Simulation summary

| Crystal | Case | Functional | Remark | Base-10 logarithm of the per-site net rate in s⁻¹ at 150 °C, assuming no competing reactions | Base-10 logarithm of the per-site net rate in s⁻¹ at 250 °C, assuming no competing reactions | Base-10 logarithm of the per-site net rate in s⁻¹ at 350 °C, assuming no competing reactions |
|---|---|---|---|---|---|---|
| amorphous SiO2 with 4.1 OH per nm² | reaction [C5H13O2Si]* + Mo(cht)(CO)3 → [C5H13O2Si]Mo(cht)(CO)2* + CO (Mo(cht)(CO)3 = tricarbonyl(cycloheptatriene)molybdenum) at a full inhibitor layer of trimethoxy(propyl)silane (bound by Si(nPr)(OMe)3 + H* → SiC5H13O2* + CH4O; 2.8 per nm²), 1.45 nm² cell, gas at 10 Pa | transition-state theory on ωB97M-V//r2SCAN+rVV10 | not checked against measurements; an unconfirmed saddle; one patch of a glass that a learned potential made; the slab has a lower form; with estimated vibrations | -13.4 | -11.1 | -9.5 |